Computed values

cubic IrCdNaH6 (F-43m) was studied in RS-DDH, where its calculated energy gap equals 5.1 eV.
rhombohedral GaIn3Se4 (R3m) (biaxial ε∥ = +3%, (0001) plane) was studied in HSE06+D3(BJ), where its calculated energy gap equals 0.5 eV.
Within rev-vdW-DF2, trigonal V2Ta4C3 (P3m1) is found to have a calculated energy gap of 0.0 eV.
tetragonal In2CuAgTe4 (I-42m) was studied in B3LYP, where its calculated energy gap equals 0.8 eV.
Within DFT-HSE06, γ-magnesium dihydride (initial structure: Pbcn) is found to have a calculated energy gap of 4.7 eV.
rhombohedral ScGa3Zn2O8 (R-3m) was studied in B1WC, where its calculated energy gap equals 4.1 eV.
Within PBEsol0, monoclinic Zn2Ba4Sb3P (Cm) is found to have a calculated energy gap of 1.5 eV.
Within sX-LDA, Ag2CdSnS4 (I-42m) is found to have a calculated energy gap of 1.1 eV.
trigonal TiSn3S7Te (P3m1) was studied in r2SCAN+D3(BJ), where its calculated energy gap equals 0.0 eV.
Within DFT-HSE06, orthorhombic Mo9W2Nb (Immm) (biaxial ε∥ = -1.5%, (010) plane) is found to have a calculated energy gap of 0.0 eV.
Within evGW@r2SCAN, trigonal nickel(II) perrhenate (NiRe2O8) (P-3m1) (biaxial ε∥ = +2%, (0001) plane) is found to have a calculated energy gap of 6.2 eV.
elpasolite AlKCs2F6 was studied in DFT-HSE06, where its calculated energy gap equals 9.0 eV.